Computed values

r2SCAN+U, at the ground state's structure gives Ca2F5HOSr (R-3m, rhombohedral) an estimated depth of Eu²⁺'s 5d level below the conduction band of -0.05 eV. r2SCAN+U, at the ground state's structure gives MgO6Si2Sr (C2/c, monoclinic) an estimated depth of Eu²⁺'s 5d level below the conduction band of 0.27 eV.